Calculated properties

- purple gold (AuAl2) (space group No. 225), chlorine trapped by the gold vacancy, Cl adjacent to 8 Al: DFT-r2SCAN (remark: not checked against measurements; it has a very soft mode at the vacancy, so its vibrations are rough) Eb of interstitial Cl to the vacancy (with ZPE, Eb > 0 for attraction) 2.91 eV
- ruthenium aluminide (RuAl) (space group No. 221), chlorine trapped by the ruthenium vacancy, 8 Al and 3 Ru around the chlorine atom: PBEsol on rescaled r2SCAN geometries (remark: not checked against measurements) vacancy trapping energy of interstitial chlorine neglecting zero-point energy (positive when trapping is favorable) 3.54 eV, energy released when the vacancy captures an interstitial Cl atom (positive if exothermic, with r²SCAN zero-point correction) 3.59 eV
- molybdenum (Mo) (space group No. 229), bound vacancy–chlorine pair, Cl adjacent to 9 Mo: PBEsol on rescaled r2SCAN geometries (remark: not checked against measurements) vacancy trapping energy of interstitial chlorine neglecting zero-point energy (positive when trapping is favorable) 6.11 eV, energy released when the vacancy captures an interstitial Cl atom (positive if exothermic, with r²SCAN zero-point correction) 6.15 eV